Computed values

Formula & System & Method & Remark & Result \\
\hline
Au at the Σ9 (114)[1-10] symmetric tilt grain boundary in bcc Mo & substituting on the most compressed Mo site, one solute atom per 0.84 nm² & r2SCAN & this method missed its lab check & E$_{seg}$ vs. substitutional solute in bulk Mo (E$_{seg}$ < 0: segregation favored) -1.04 eV \\
P at the coincidence interface of Mo(110) with TiN(001) & one solute atom per 0.84 nm², matched at 12:10 surface cells, rotated by 26.2°, TiN strained by -1.9% and -4.1% & RPBE & not checked against measurements; an idealized interface, with no sites tried inside the TiN & minimum segregation energy over all sites, relative to a substitutional site in bulk Mo (negative if bound) -2.79 eV \\